Simulation summary

Heusler Co<sub>2</sub>MnSb, at p = 1.5 GPa
functional: LDA
lowest Γ-point phonon frequency excluding acoustic modes (imaginary reported as negative): 194.6 cm-1